With optB88-vdW//rev-vdW-DF2, we obtain for the surface dissociation step SiHI3* + * → SiI3* + H* on Co/Si-terminated CoSi2(110) (remark: the same calculation in rev-vdW-DF2 missed its lab check; it probably has a faster way to split; the saddle is mainly another motion than the bond's breaking) an activation energy from the adsorbed reactant of 0.23 eV and an Ea,app (from the gas-phase reactant) of -0.92 eV.
With r2SCAN+rVV10//rev-vdW-DF2, we obtain for Si(CH3)2(CHCH2)(ads) → Si(CH3)(CHCH2)(ads) + CH3(ads) on Al/Cu-terminated θ CuAl2(101) (remark: the same calculation in rev-vdW-DF2 missed its lab check) an activation energy from the adsorbed reactant of 0.95 eV.